Computed values

cubic boron arsenide (BAs) [F-43m], Mn diffusing interstitially, zinc-blende, charge state +1, unpaired electrons: 4
functional: r2SCAN
3D migration energy barrier Em: 1.56 eV

silicon carbide (SiC), B–vacancy pair moving on the C sublattice, 3C, charge state +1
functional: HSE06
remark: this method missed its lab check
energy barrier for migration in three dimensions: 5.60 eV

germania (GeO2), He diffusing interstitially, α-quartz, charge state 0
functional: RPA+ on r2SCAN's orbitals
remark: this method missed its lab check
barrier height for migration in the [0 0 1] direction: 0.16 eV

InGaAs2, P–vacancy pair moving on the As sublattice, ordered zinc-blende, charge state +1
functional: HSE06
remark: this method missed its lab check
energy barrier for diffusion within the (0 0 1) plane: 2.58 eV

Al2O3 [R-3c], K migration by the interstitial mechanism, corundum, charge +1
functional: r2SCAN
migration energy barrier Em parallel to the (0 0 1) plane: 2.80 eV
upper-bound estimate of the three-dimensional migration energy barrier: 2.86 eV

zinc sulphide (ZnS), Zr diffusing interstitially, zinc-blende, charge state +2
functional: RPA+ on HSE06's orbitals
remark: this method missed its lab check
energy barrier for migration in three dimensions: 0.78 eV

monoclinic gallium(III) oxide (Ga2O3) [C2/m], vanadium diffusing interstitially, β-phase, charge state +3, unpaired electrons: 2
functional: r2SCAN
remark: In r2SCAN a form with the displaced host atom further from the guest, or the host further rearranged, lies up to 0.2 eV below the lowest compact form
ΔEm ([0 0 1] direction): 0.72 eV
upper-bound estimate of the three-dimensional migration energy barrier: 1.44 eV

cubic indium(III) oxide (In2O3) [Ia-3], Co diffusing interstitially, bixbyite, charge state +2, unpaired electrons: 3
functional: r2SCAN
3D migration energy barrier Em: 0.72 eV